First-principles data

CeMgZr3N6 [P21/m] / r²SCAN / modulus of rigidity: 112 GPa / Young's modulus E: 285 GPa